Simulation summary

Q: What does r2SCAN meta-GGA give for NaCl-type ZnS with Mg substituting 33.3% of the cations (stress-free, one quasi-random Zn32Mg16S48 cell) (remark: the same calculation in r2SCAN+rVV10 missed its lab check)?
A: The energy difference from the wurtzite phase, E − E_wurtzite is 392.7 meV per formula unit.

Task: estimate the HISS + transition-state theory with r2SCAN prefactors result for V_O in amorphous In-Ga-Zn-O (In:Ga:Zn = 2:1:1 at. ratio) (mean over samples) (remark: a learned potential made the glass; not checked against measurements).
Answer: log10 D (cm²/s) at 100 °C, EF at the CBM, with trapping in charge state 0 -21.9 and log10 D (cm²/s) at 200 °C, EF at the CBM, with trapping in charge state 0 -17.5

Task: estimate the RPBE result for diffusion of the pair of substitutional C and a vacancy on Si sites along the (114)[1-10] symmetric tilt grain boundary in C11b WSi2 (remark: not checked against measurements).
Answer: diffusion barrier along [1-10] 1.58 eV, diffusion barrier along [22-1] 2.90 eV, excess migration barrier over bulk for the easiest direction -0.21 eV and migration barrier in the easiest direction minus the bulk's, plus the segregation energy -3.18 eV

Q: What does r2SCAN+rVV10 with PBEsol's Born charges and ε∞ give for rutile TiO2 with 2 Sc for Ti and 1 O vacancy in 24 formula units (lowest arrangement found, stress-free, space group P1, the ideal rutile cell's axes a ≤ b, single domain at 0 K and fixed strain) (remark: this method missed its lab check; the cell is polar, so this may be a frozen ferroelectric's response; undoped rutile TiO2 comes out much too soft)?
A: The dielectric constant along c between fields of ±1 MV/cm is 242, the polarization change ΔP from 0 to 1 MV/cm along the stiffer of the ±c directions is 19.54 μC/cm², the stored energy per unit volume at 1 MV/cm applied along c in the stiffer sense is 8.14 J/cm³, the polarization change ΔP from 0 to 1 MV/cm along the softer of the ±c directions is 23.20 μC/cm² and the electrostatic energy density stored under a field of 1 MV/cm applied in the softer sense of the c axis is 9.88 J/cm³.

Task: estimate the LAK on r2SCAN geometries result for an O atom (bonded to 1 Ga and 3 Zn; 3.43 Å from the defect) at an O vacancy with one H 2.4 Å away (charge -1; as H on metal; the missing O was bonded to 1 Ga and 3 Zn; the metals nearest to the vacant site are Zn at 1.6 Å, Ga at 1.8 Å, Zn at 2.0 Å, Zn at 2.5 Å and Zn at 3.5 Å) in amorphous Ga-Zn oxide (Ga:Zn = 1:2) (remark: such values missed their lab check; a learned potential made the glass; metals trap two of the electrons, and in HSE06 such forms are almost never as stable as charge +1).
Answer: oxygen-17 quadrupolar coupling C_Q -3.19 MHz

Q: What does r2SCAN meta-GGA give for Alᵢ migration in zircon-type HfO₄Si (path: the lowest for long-range travel, charge +1) (remark: not checked against measurements)?
A: The activation energy for migration is 1.77 eV.

Task: estimate the LC-ωPBE-D3(BJ)/SMD//B3LYP-D4 result for the aqueous cleavage of the Sn-O bond of Sn(CH3)2(OH)-OSn(OH)2CH3 (a cluster model of a tin-oxo resist) by HF with H3O⁺ (3 further explicit waters, etchant at 1 mol/L, its parts already together, a path on which the metal first binds the new group) (remark: this method missed its lab check; the change with temperature is unreliable; a lower path may exist; the metal has fewer neighbors than in many solids, so may react far more easily than its film; the metal may hold too few waters; ωB97M-V's barriers on metals are below measured ones; forms with a further bridge, which can be much lower, were left out).
Answer: log10 of the per-bond transition state theory rate in s⁻¹ at 80 °C with 1 M preformed etchant complex 7.7

Q: What does r2SCAN ΔSCF on r2SCAN+rVV10 geometries give for a Sn atom (in C8H25N4Sn; bonded to 4 N, and to N of the surface) of reacted Sn(NMe2)4 (turned into C8H25N4Sn (with H from the slab, on Hf and N)) on aminated monoclinic HfO2(001), with 3.8 bridging NH2 and 3.8 bridging OH per nm² (coverage 0.95 per nm²) (remark: its lab check passed, but had no case like this; the surface is metastable, as it has a lower form; its calibration, in a metal, may not carry over; other products may be lower)?
A: The Sn 3d5/2 core ionization energy (relative to the vacuum level of the surface with no adsorbate, calibrated using one experimental peak) is 490.65 eV.

Q: What does HSE06 hybrid DFT give for Al on Zr's site next to Cl on O's site in monoclinic ZrO2 [P21/c] (charge -1, spin 1/2, on the O site with 3 Zr at a mean 2.09 Å, about C1 symmetry, nucleus: Zr with 7 O at 2.05 to 2.30 Å, 3.29 Å from the atom with the most spin) (remark: hardly checked against measurements for such a metal; much of the isotropic part may be the PAW potential's error; the isotropic part is numerically unsure by about 3 MHz; the orbital term is left out, and may be large; the isotropic part lacks core polarization)?
A: The isotropic ⁹¹Zr HFCC is 8.90 MHz.

Q: What does r2SCAN+rVV10 give for an AP-stacked CdI₂-type ZnBr₂-on-HfSe₂ bilayer in the AbC AcB registry (sites lettered from the bottom, anions in capitals, strained to a common lattice) (remark: not checked against measurements)?
A: The valence band edge Ev at the zone centre relative to the vacuum above the top surface is -5.781 eV, the VBM weight on layer 1 from the bottom is 100 %, the VBM weight on layer 2 from the bottom is 0.00 %, the M-point conduction-band minimum (CBM) measured from the upper-surface vacuum level is -4.876 eV, the CBM weight on layer 1 from the bottom is 100 % and the CBM weight on layer 2 from the bottom is 0.00 %.

Q: What does harmonic transition-state theory on r2SCAN+rVV10//rev-vdW-DF2 give for the reaction AlH2(CH3)* → AlH(CH3)* + H* on Al/Ru-terminated RuAl(110) (remark: the same calculation in rev-vdW-DF2 missed its lab check on barriers; the slab's lower magnetic state isn't used)?
A: The log10 of the reaction probability per gas-surface collision at 300 °C is 0.0.

Q: What does r2SCAN meta-GGA give for Zn-Hf co-doped wurtzite AlN with 16.7% Zn and 16.7% Hf on the cation sites ((0001) film at +2% biaxial strain, one quasi-random Al32Zn8Hf8N48 cell, uniform polarization reversal through the layered hexagonal structure) (remark: the same calculation in r2SCAN+rVV10 missed its lab check; real films switch at far lower fields)?
A: The forward intrinsic coercive field (maximum-slope estimate from the switching path) is 20.4 MV/cm and the backward intrinsic coercive field (maximum-slope estimate from the switching path) is 20.0 MV/cm.

Q: What does transition-state theory on HSE06-D3(BJ)//r2SCAN+rVV10 give for the reaction CH3* + H* → CH4(g) (recombinative desorption) at the two atoms of one dimer (Ge-CH3 and Sn-H) on otherwise Cl-terminated Ge(001)-(2×1) (2.56 nm² cell) (remark: r2SCAN+rVV10 missed its lab check on barriers; the surface rearranged as it relaxed)?
A: The lg(k/s⁻¹) at 300 °C is -3.5, the lg(k/s⁻¹) at 400 °C is -1.0 and the lg(k/s⁻¹) at 500 °C is 0.9.

Task: estimate the r2SCAN ΔSCF on r2SCAN+rVV10 geometries result for a C atom (bonded to 3 C and Al; one of 3 alike) of intact adsorbed Al(tBu)3 on α-cristobalite SiO₂(101) with 4.9 Q³ silanols/nm² (coverage 0.61 per nm²) (remark: its lab check passed, but had no case like this).
Answer: C 1s core ionization energy (relative to the vacuum level of the surface with no adsorbate, calibrated using one experimental peak) 288.58 eV

Task: estimate the HSE06-D3(BJ)//r2SCAN+rVV10 result for the reaction Al(CH3CN)2* + 3 F* → Al vacancy + AlF3(CH3CN)2(g) at a top Al atom (originally bonded to 6 F) on α-AlF₃(01-12) at its sixfold-coordinated site (1.92 nm² cell) (remark: not checked against measurements; a state may be metastable).
Answer: desorption energy (E_des) of the etch product 4.82 eV

Task: estimate the rev-vdW-DF2 result for Co(CO)₃(NO) on CoSi₂(111) with Si termination and an Cl precoverage of 8.1 per nm² (1.12 nm² cell) (remark: the surface itself rearranges).
Answer: net charge of the adsorbed species by Bader analysis 0.00 e, Δφ on adsorption 0.05 eV and top harmonic vibrational frequency of the adsorbed species 2074 cm-1

Q: What does r2SCAN+rVV10 give for one Pb atom on free-standing monolayer 1H-MoS2 with O in place of one S of the upper face (where it lands from below)?
A: The net Bader charge of Pb is 0.36 e, the Hirshfeld moment on Pb is 1.32 μB, the total spin moment of the cell is 2 μB and the shortest Pb-S distance is 2.61 Å.

Q: What does harmonic transition-state theory on r2SCAN+rVV10//rev-vdW-DF2 give for the surface reaction AlI₃(ads) → AlI₂(ads) + I(ads) on Al/Sc-terminated Al₃Sc(111) initially covered with 8.6 Cl adatoms per nm² (1.16 nm² cell) (remark: the same calculation in rev-vdW-DF2 missed its lab check on clean surfaces' barriers; the saddle has no imaginary mode on a rigid slab; any barrier to entering the layer is left out; may be too fast, as any rise to the separated fragments isn't counted)?
A: The log₁₀ of the reaction probability per gas-surface collision at 300 °C, without blocking by the layer is -7.6.

Task: estimate the rev-vdW-DF2 result for the band of the O-H stretch of OH bonded to Ga (one mode per cell) at the reacting site after the step O-Si(SiCl3)Cl2* + H2O → O-Si(SiCl3)Cl(OH)* + HCl (earlier: Si2Cl6 binds at O-H and loses Cl as HCl; SiCl3 = trichlorosilyl) on amorphous InGaZnO₄ slab bearing 6.9 OH per square nanometer of surface (1.2 nm² cell) (remark: one small patch, and a learned potential made the glass; the product may have lower forms).
Answer: average length of the bonds undergoing the stretching vibration 0.975 Å

Q: What does r2SCAN+rVV10 give for the etch step CH3F(g) → CH3 (on 1 O) + F (on 1 Al) (CH3F breaking its C-F bond) on bare (1-102)-oriented α-Al₂O₃ surface (1.22 nm² cell)?
A: The fluorine–carbon separation in the transition state for the bond that breaks is 2.00 Å and the lower bound on the imaginary frequency of the transition state is 526 cm-1.

Task: estimate the r2SCAN meta-GGA result for a free-standing (111) nanofilm (thickness 0.87 nm) of Si₂Ti [Fddd] (with a the shortest axis and c the longest, 14 atomic layers, both faces Si-terminated and cut 0.28 Å above the next Si layer, with 4.4 F atoms/nm² adsorbed in an ordered layer on the top face).
Answer: relaxed interlayer spacing d_1,2 (layers numbered from the top) 0.244 Å, relaxed interlayer spacing d_2,3 (layers numbered from the top) 1.227 Å and relaxed interlayer spacing d_3,4 (layers numbered from the top) 0.252 Å

Q: What does optB88-vdW//rev-vdW-DF2 give for the reaction Ta(CH₃)₃Cl₂* → Ta(CH₃)₃Cl* + Cl* on Si-terminated TaSi₂(10-12) precovered with 6.5 CH₃ per nm² (1.53 nm² cell) (remark: the same calculation in rev-vdW-DF2 missed its lab check on clean surfaces' barriers; the saddle has no imaginary mode on a rigid slab; the surface itself rearranges; the layer rearranges into a higher form than its reference, and a lower one may exist; it binds differently on the clean surface)?
A: The difference in gas-referenced transition-state energy between the covered and clean surfaces (covered − clean) is 2.15 eV.

Task: estimate the r2SCAN meta-GGA result for an In atom (bonded to 6 O; 2.65 Å from the defect) (the higher in shift of 2 such) at interstitial H (charge -1; as a hydroxyl; nearest metals Zn at 2.4 Å, In at 2.6 Å, In at 2.6 Å, In at 2.7 Å and In at 2.9 Å) in amorphous oxide of In and Zn in the atomic ratio 5:1 (remark: not checked against measurements; a learned potential made the glass; metals trap two of the electrons, and in HSE06 such forms are almost never as stable as charge +1; includes a lasting rearrangement of the glass; without the cell's charged background, about 0.2 eV higher per unit of positive charge; with the core hole its sign may differ).
Answer: initial-state indium 1s core-electron binding energy minus its mean value in the film without defects -0.33 eV and initial-state In 1s core-level binding energy shift relative to the same atom in the defect-free structure 0.04 eV

Task: estimate the PBEsol ΔSCF on r2SCAN geometries result for Al on Si's site next to Cl on C's site in 4H-SiC [P63mc] (4H polytype, charge 0, on the Si site with 4 C at 1.89 to 1.90 Å and the C site with 4 Si at 1.88 to 1.90 Å, atom: Cl with 3 Si at 2.23 to 2.60 Å and 1 Al at 2.28 Å, part of the defect) (remark: such values missed their lab check, which had only other elements).
Answer: Cl 2p core-level shift with respect to Cl_C in the +3 charge state -1.59 eV